First-principles data

r2SCAN run on a-InGaZnO4 model prepared by cooling at 3 K/ps, O atom (bonded to 1 In and 3 Zn; 3.44 Å from the defect) at interstitial H (charge -1; as a hydroxyl; nearest metals Ga at 2.4 Å, In at 2.4 Å, Zn at 2.4 Å, In at 2.7 Å and Ga at 3.4 Å) (remark: not checked against measurements; a learned potential made the glass; metals trap two of the electrons, and in HSE06 such forms are almost never as stable as charge +1; includes a lasting rearrangement of the glass; without the cell's charged background, about 0.2 eV higher per unit of positive charge; with the core hole its sign may differ) finished: initial-state O 1s binding-energy shift (relative to its element's mean in the defect-free film) = 0.24 eV, initial-state O 1s binding-energy shift (relative to the same atom without the defect) = -0.02 eV